{"compound": "amorphous HfO2 loaded with 10.0 nm⁻² HF, starting from the bare surface", "system": "recoil ejection of H from the surface, PKA: H with 1 H–F bond to the surface, depth from topmost atom: 2.12 Å, E_PKA = 7.709 eV, direction: outward normal, cell: 1.19 nm², temperature: 0 K, one trajectory", "method": "r2SCAN molecular dynamics", "remark": "a learned potential made the glass", "H restoring force (t = 1.42 fs) [eV/Å]": 2.13, "H restoring force (t = 2.96 fs) [eV/Å]": 4.71, "H restoring force (t = 4.82 fs) [eV/Å]": 4.80, "H restoring force (t = 7.19 fs) [eV/Å]": 2.44, "H restoring force (t = 11.53 fs) [eV/Å]": 0.78, "H restoring force (t = 18.55 fs) [eV/Å]": 0.16}
{"compound": "GaAs(100)-(2×2), ending in As dimers with one H each", "system": "recoil ejection of H from the surface, single recoil event of 3.245 eV, outermost H knocked outward at 0° to the surface normal, 1 H-As bond to the substrate, 1.28 nm² supercell at 0 K", "method": "r2SCAN molecular dynamics", "H restoring force (t = 2.31 fs) [eV/Å]": 2.87, "H restoring force (t = 5.51 fs) [eV/Å]": 1.53, "H restoring force (t = 10.48 fs) [eV/Å]": 0.56, "H restoring force (t = 17.6 fs) [eV/Å]": 0.18}